DFT results

CaYSeS (space group P4/mmm), 1 + 1 superlattice by rMS-RPBEl (remark: doubtful: it includes the strain energy of another functional's geometry) → energy of formation -1.91 eV per atom